DFT results

We ran optB88-vdW on AuCuO4 in Amm2 and found that its calculated band gap is 0.0 eV.

We ran MACE-MPA-0 (machine-learned potential) on W2GeSi3 in Amm2 (+1% uniaxial strain along [100]) and found that its volume per atom is 14 A^3/atom.

When AuCu3-type YTl3 in Pm-3m is calculated with PBEsol, the ⟨v_F⟩ is 7.251 10⁵ m/s, the G_H is 19.08 GPa, the Hill Young's modulus E_H is 51.42 GPa, the elastic constant C11 is 75.18 GPa, the elastic constant C12 is 46.55 GPa and the elastic constant C44 is 23.13 GPa.

We ran PBEsol on α-Tl and found that its electronic density of states near the Fermi level (within about 0.2 eV) is 0.413 states/eV per atom and its ⟨v_F⟩ is 11.53 10⁵ m/s.